Simulation summary

compound, system, functional, remark, "O 1s binding energy shift in the initial-state approximation, relative to the O mean in the pristine film [eV]", "initial-state contribution to the O 1s binding energy shift, referenced to the same atom with no defect present [eV]"
amorphous InGaZnO4 with a low mass density of 4.75 g cm⁻³, "O atom (neighbours Ga at 1.81 Å (which has 4 O), Zn at 1.86 Å (3 O), Ga at 1.99 Å (3 O); 2.67 Å from the defect) at an O vacancy holding two H (charge 0; as two H on metals; the missing O was bonded to 1 Ga and 2 Zn; nearest metals Ga at 1.8 Å, Zn at 2.0 Å, Zn at 2.8 Å, In at 2.9 Å and Ga at 3.7 Å)", r2SCAN, not checked against measurements; a learned potential made the glass; with the core hole its sign may differ, 0.45, -0.79